tetragonal CaSnTe2 (P4/mmm, tetragonal)
functional: r2SCAN+rVV10
atomic volume: 32.0 A^3/atom

Bi5CuS8 (C2), electrons
functional: HSE06 + SOC
thermopower S with 1e+18 carriers/cm³ at 900 K: -110 μV K⁻¹
thermopower S with 1e+19 carriers/cm³ at 900 K: -172 μV K⁻¹
thermopower S with 1e+20 carriers/cm³ at 900 K: -117 μV K⁻¹